Calculated properties

At the r2SCAN+D3(BJ) level, a neutral S-on-Se antisite (S$_{Se}$) (site 5 of 5) in Nb$_2$W$_2$S$_3$Se$_5$ (Pm, monoclinic) (24-atom supercell, referenced to the pure elements) shows an E$_{form}$ of -0.47 eV.
At the DFT (LDA) level, a neutral Te-on-S antisite (Te$_{S}$) (site 1 of 2) in Hf$_3$S$_5$Te (P31m, trigonal) (27-atom supercell, referenced to the pure elements) (remark: doubtful: it includes the strain energy of another functional's geometry) shows an E$_{form}$ of 1.31 eV.
At the hybrid DFT (HSE06) level, the neutral La vacancy (V$_{La}$) in La$_3$Y$_5$S$_8$ (R$\bar{3}$m, rhombohedral) (32-atom supercell, referenced to the pure elements) (remark: doubtful: it includes the strain energy of another functional's geometry) shows an E$_{form}$ of 1.54 eV.
At the DFT-PBEsol level, the neutral C vacancy (Vac$_{C}$) (next to 6 Hf) in Hf$_2$Nb$_2$VC$_5$ (R$\bar{3}$m, rhombohedral) (40-atom supercell, referenced to the pure elements) shows an E$_{form}$ of 1.66 eV.
According to MACE-MPA-0 (machine-learned potential), the neutral Ta vacancy (Vac$_{Ta}$) (5-fold site) in Ta$_2$VC$_2$Si (I4mm, tetragonal) (30-atom supercell, referenced to the pure elements) has an E$_{form}$ of 4.54 eV.
According to DFT-PBEsol, the neutral Te vacancy (V$_{Te}$) (site 3 of 3) in CsRbTe$_3$ (Cc, monoclinic) (30-atom supercell, referenced to the pure elements) has an E$_{form}$ of 0.56 eV.
At the DFT-PBEsol level, a neutral missing iridium atom in tetragonal Al4NiIrRu4 (No. 99) (40-atom cell, from the pure elements) shows an E$_{form}$ of 1.43 eV.
According to DFT (r2SCAN), a neutral Ge vacancy (site 1 of 6) in Ge6SiC (R3m) (32-atom cell, from the pure elements) has an E$_{form}$ of 2.45 eV.